First-principles data

crystal  system  method  remark  log10 uptake rate on Mo(110) minus log10 uptake rate on Si3N4 at 150 °C  log10 uptake rate on Mo(110) minus log10 uptake rate on Si3N4 at 250 °C  log10 uptake rate on Mo(110) minus log10 uptake rate on Si3N4 at 350 °C
bare Mo(110) versus amorphous Si3N4 with surface densities of 4.3 nm⁻² NH2 and 4.3 nm⁻² NH  initial uptake of bis(tert-butylimido)bis(dimethylamido)molybdenum after the inhibitor aniline (100 Pa; a full layer wherever it stays), 10 Pa precursor partial pressure  transition-state theory on optB88-vdW//r2SCAN+rVV10 (no better than guessing on published processes)  r2SCAN+rVV10 missed its lab check on sticking probabilities; first steps on ideal surfaces, not a film's selectivity; one patch of a glass that a learned potential made; the slab has a lower form; this approach missed its lab check on selectivity; uptake on Mo(110) is rough  -14.1  -11.7  -10.0